DFT results

Formula & Space group & System & Functional & Remark & Result \\
\hline
an uncharged 180° domain wall in an SnS-type monolayer of GeSe & - & at +2% strain along the armchair axis with the other axis held, started between two rows, two walls per 10 cells & r2SCAN+rVV10 & not checked against measurements; the wall may be at a saddle, and functionals differ widely & domain wall energy (negative if stripe domains are favored) 162.69 meV/Å; DW thickness via the steepest gradient between neighboring rows 4.0 Å; ratio of the peak polar displacement between domain walls to that of the monodomain layer 1.03 \\
monoclinic HfO2 & P21/c & Lu on Hf's site, charge 0, spin 1/2, about C1 symmetry, nucleus: Lu with 7 O at 2.14 to 2.33 Å, part of the defect, 2.25 Å from the atom with the most spin & r2SCAN on HSE06 geometries & a lower, rearranged state exists & net unpaired spin inside the atomic Voronoi polyhedron 0.009 electrons \\
bare In0.5Ga0.5As(110) & - & surface Ga atom (bonded to 3 As, and to O of the adsorbate; 0.5 Å below the adsorbate-free surface's top heavy atom) beside intact adsorbed O3, coverage 0.69 per nm² & r2SCAN+rVV10 & the alloy is an ordered stand-in; at best metastable, as a reacted form is lower & shortest Ga–As bond 2.47 Å; largest bond length d(Ga–As) 2.49 Å; Ga–O bond length to the adsorbate 1.91 Å \\
tetragonal rutile stannic oxide & - & manganese replacing tin, charge +1, spin 2, about C2v symmetry, nucleus: O with 1 Mn at 1.85 Å and 2 Sn at 2.11 Å, 1.85 Å from the atom with the most spin & HSE06 & - & isotropic hyperfine parameter a for ¹⁷O 2.44 MHz; ¹⁷O anisotropic hfi parameter (A∥ − a)/2 3.84 MHz; oxygen-17 quadrupole coupling constant (QCC) 7.33 MHz; asymmetry parameter η 0.64; net unpaired spin inside the atomic Voronoi polyhedron -0.008 electrons; site-projected net spin of s character (PAW sphere) -0.002 electrons \\
Ru diffusion along the Σ3(112)[1-10] symmetric tilt GB in fcc Cu & - & - & r²SCAN & this method missed its lab check & excess energy of Ru on a substitutional site over the most favorable Ru configuration there 0.00 eV; energy of the Ru_Cu–v_Cu pair above the most favourable Ru configuration there 0.75 eV; ΔE$_{int}$ for Ru (interstitial or interstitialcy, relative to the most stable Ru state there) 1.23 eV \\
adsorbate-free Mo (110) facet & - & C atom (bonded to H and 2 C, and to Mo of the surface; C-C 1.44 to 1.45 Å, C-surface Mo 2.61 Å) of intact adsorbed NiCp2, surface coverage 0.89 nm⁻² & PBEsol ΔSCF on r2SCAN+rVV10 geometries & its lab check passed, but had no case like this; partly dissociated, with a bond stretched by over 18%; at best metastable, as a reacted form is lower & E$_B$(C 1s) (E$_F$ = 0, calibrated to one experimental line) 284.56 eV \\
aqueous cleavage of the Sn-O bond of Sn(OH)3-OIn(OH)2(H2O) (a cluster model of an oxide of In, Ga, Zn or Sn, such as IGZO or ITO) by HF with H3O⁺ & - & 1 M pre-complexed etchant, +3 explicit H2O, new metal-ligand bond forms first & LC-ωPBE-D3(BJ)/SMD//B3LYP-D4 & this method missed its lab check; in ωB97M-V/SMD it lies below a neighboring minimum, so is no barrier from that side; includes the metal's uptake of water; the metal may hold too few waters; forms with a further bridge, which can be much lower, were left out & ΔG(separated reactants → TS2) at 25 °C with 2 H transfers in TS2 -129.6 kJ/mol \\
amorphous In-Ga-Zn oxide (In:Ga:Zn = 4:1:1) & - & nearest metal to an H on metal at an O vacancy holding one H (charge -1; with two electrons trapped on metals) & LAK ΔSCF on r2SCAN geometries & not checked against measurements; a learned potential made the glass; without the cell's charged background, about 0.2 eV higher per unit of positive charge; most sites may ionize in a larger cell; some sites aren't minima in HSE06; some sites include a lasting rearrangement of the glass; most sites are probably less stable than at charge +1 & ΔE$_B$(In 3d) relative to the In average in the defect-free film (mean of 13 sites where the atom is In) -0.03 eV; minimum In 3d core-level shift (CLS) across 13 In sites, referenced to the mean In binding energy in the defect-free film -0.28 eV; In 3d core-level binding energy shift relative to the In average in the defect-free film (maximum over 13 sites where the atom is In) 0.23 eV; average In 3d BE shift for the 4 sites with 4 O and 1 H nearest neighbors (vs. the In mean in the defect-free film) 0.01 eV; average In 3d BE shift for the 8 sites with 5 O and 1 H nearest neighbors (vs. the In mean in the defect-free film) -0.09 eV \\
Si,Sn co-doped antipolar orthorhombic Pbca ZrO$_2$ with 3.12% Si and 3.12% Sn on the cation sites & - & 0 GPa, Zr$_{30}$SiSnO$_{64}$ quasirandom supercell, single configuration & r2SCAN+rVV10 & not checked against measurements & energy difference from the polar Pca2_1 phase, E − E(Pca2_1) 2.0 meV per formula unit \\
monoclinic ZrO2 & P21/c & Ag on Zr's site, charge +2, spin 1/2, about C1 symmetry, nucleus: O with 1 Ag at 2.10 Å and 3 Zr at 2.24 to 2.57 Å, 2.57 Å from the atom with the most spin & r2SCAN on HSE06 geometries & a lower, rearranged state exists & oxygen-17 quadrupole coupling constant (QCC) -7.38 MHz; net unpaired spin inside the atomic Voronoi polyhedron 0.079 electrons \\
Ge(111) capped by a monolayer of H, one on each topmost Ge & - & etch step (*Ge)2GeBr2 + Br(g) → (*Ge)GeBr3 + *Ge• (Br• breaking the Ge-Ge back bond; once the site has reacted with 1 HBr), 1.25 nm² surface cell & r2SCAN+rVV10 & this method missed its lab check on barriers; no saddle was found; semilocal DFT tends to lower or remove radicals' barriers & ΔE‡ relative to the initial state 0.00 eV \\
amorphous indium gallium oxide with an atomic In:Ga ratio of 2:1 & - & O atom (bonded to 2 In and 1 Ga; 3.16 Å from the defect) at interstitial H (charge +1; as a hydroxyl; nearest metals In at 2.5 Å, In at 2.6 Å, In at 2.8 Å, Ga at 2.9 Å and In at 3.0 Å) & r²SCAN & such values missed their lab check; a learned potential made the glass; includes a lasting rearrangement of the glass & ¹⁷O C_Q 3.07 MHz; electric field gradient asymmetry parameter 0.41 \\
Zr-substituted GaAs (F-43m, 3.12% Zr occupancy on the Ga site, 6.9×10²⁰ cm⁻³) & - & neutral dopants in a periodic supercell, undoped r2SCAN lattice parameters, without SOC & LAK on r2SCAN geometries & not checked against measurements & net magnetisation per impurity atom 1 μB; Zr magnetic moment 0.55 μB; contribution of Zr's neighbours to the magnetic moment -0.06 μB \\
amorphous Ga-Zn oxide (Ga:Zn = 1:1) & - & Zn atom (bonded to 4 O; 3.28 Å from the defect) at an O vacancy with one H 3.9 Å away (charge -1; as H on metal; the missing O was bonded to 3 Ga; the metals nearest to the vacant site are Ga at 1.3 Å, Ga at 1.5 Å, Zn at 1.8 Å, Zn at 3.2 Å and Zn at 3.3 Å) & r²SCAN & such values missed their lab check; a learned potential made the glass; metals trap two of the electrons & QCC C_Q for Zn-67 24.7 MHz; electric field gradient asymmetry parameter 0.08 \\
amorphous In-Ga-Zn oxide (In:Ga:Zn = 2:1:1) & - & Zn atom (bonded to 5 O; 3.78 Å from the defect) at an O vacancy (charge 0; the missing O was bonded to 2 In, 1 Ga and 1 Zn; nearest metals Ga at 2.2 Å, Zn at 2.2 Å, In at 2.3 Å, In at 2.6 Å and In at 3.0 Å) & r²SCAN & such values missed their lab check; a learned potential made the glass; includes a lasting rearrangement of the glass; the sign means little, as η is near 1 & QCC C_Q for Zn-67 -25.9 MHz; electric field gradient asymmetry parameter 0.97 \\
In-Ga-Zn oxide (amorphous, 1:4:1 metal atomic ratio) & - & In atom (bonded to 5 O; to 6 O without the defect; 3.79 Å from the defect) at an O vacancy (charge +2; the missing O was bonded to 2 Ga and 2 Zn; nearest metals Ga at 2.0 Å, Zn at 2.4 Å, Ga at 2.8 Å, Zn at 2.9 Å and Zn at 3.3 Å) & r²SCAN & such values missed their lab check, which had only other elements; a learned potential made the glass; the sign means little, as η is near 1 & ¹¹⁵In NQCC (C_Q) 174 MHz; electric field gradient asymmetry parameter 0.90 \\